Computed values

r²SCAN with spin–orbit coupling run on YTa(PO₄)₂(SO₄) (No. 9) finished: valence spin splitting = 0.00 meV, conduction spin splitting = 10 meV, conduction spin splitting coefficient α = 0.09 eV Å
r²SCAN with spin–orbit coupling run on Ra2TeF2 (I4/mmm) finished: valence spin splitting = 0.00 meV, valence spin splitting coefficient α = 0.00 eV Å, conduction spin splitting = 0.00 meV, conduction spin splitting coefficient α = 0.00 eV Å
r²SCAN with spin–orbit coupling run on Rb₂TlTaSe₄ (No. 121) finished: valence spin splitting = 9 meV, valence spin splitting coefficient α = 0.16 eV Å, conduction spin splitting = 0.00 meV, conduction spin splitting coefficient α = 0.08 eV Å
r²SCAN with spin–orbit coupling run on Na₂TiSi₄O₁₁·2H₂O (No. 90) finished: valence spin splitting = 1 meV, conduction spin splitting = 0.00 meV
r²SCAN with spin–orbit coupling run on CaZnO₂ (No. 152) finished: valence spin splitting = 15 meV, valence spin splitting coefficient α = 0.09 eV Å, conduction spin splitting = 0.00 meV
r²SCAN with spin–orbit coupling run on Ta₂SiTe₄ (No. 14) finished: valence spin splitting = 0.00 meV, valence spin splitting coefficient α = 0.00 eV Å, conduction spin splitting = 0.00 meV, conduction spin splitting coefficient α = 0.00 eV Å
r²SCAN with spin–orbit coupling run on Cs₃Mg₂CdCl₉ (No. 164) finished: valence spin splitting = 0.00 meV, valence spin splitting coefficient α = 0.00 eV Å, conduction spin splitting = 0.00 meV, conduction spin splitting coefficient α = 0.00 eV Å
r²SCAN with spin–orbit coupling run on KNa3H4 (I4/mmm) finished: valence spin splitting = 0.00 meV, valence spin splitting coefficient α = 0.00 eV Å, conduction spin splitting = 0.00 meV, conduction spin splitting coefficient α = 0.00 eV Å
r²SCAN with spin–orbit coupling run on Cs₃Al₂As₃ (No. 11) finished: valence spin splitting = 0.00 meV, valence spin splitting coefficient α = 0.00 eV Å, conduction spin splitting = 0.00 meV, conduction spin splitting coefficient α = 0.00 eV Å
r²SCAN with spin–orbit coupling run on SrAgScSe₃ (No. 12) finished: valence spin splitting = 0.00 meV, valence spin splitting coefficient α = 0.00 eV Å, conduction spin splitting = 0.00 meV, conduction spin splitting coefficient α = 0.00 eV Å
r²SCAN with spin–orbit coupling run on C₁₂OBr₁₀ (No. 2) finished: valence spin splitting = 0.00 meV, valence spin splitting coefficient α = 0.00 eV Å, conduction spin splitting = 0.00 meV, conduction spin splitting coefficient α = 0.00 eV Å
r²SCAN with spin–orbit coupling run on TeOF₂ (No. 29) finished: valence spin splitting = 38 meV, valence spin splitting coefficient α = 0.13 eV Å, conduction spin splitting = 17 meV, conduction spin splitting coefficient α = 0.35 eV Å
r²SCAN with spin–orbit coupling run on C₃H₇CdNO₆ (No. 33) finished: valence spin splitting = 0.00 meV, conduction spin splitting = 0.00 meV
r²SCAN with spin–orbit coupling run on C₁₇H₁₃AgClN₃S (No. 2) finished: valence spin splitting = 0.00 meV, valence spin splitting coefficient α = 0.00 eV Å, conduction spin splitting = 0.00 meV, conduction spin splitting coefficient α = 0.00 eV Å
r²SCAN with spin–orbit coupling run on SrAg₂SiSe₄ (No. 23) finished: valence spin splitting = 0.00 meV, conduction spin splitting = 0.00 meV, conduction spin splitting coefficient α = 0.07 eV Å
r²SCAN with spin–orbit coupling run on Cs4AtCl3 (Cmmm) finished: valence spin splitting = 0.00 meV, valence spin splitting coefficient α = 0.00 eV Å, conduction spin splitting = 0.00 meV, conduction spin splitting coefficient α = 0.00 eV Å